Within PET-OMat-S (machine-learned potential), In4CoPd (space group P4/mmm) is found to have a bulk modulus of 78 GPa.
Within DFT (r2SCAN), Zn2STe (space group I-42d) is found to have a bulk modulus of 62 GPa.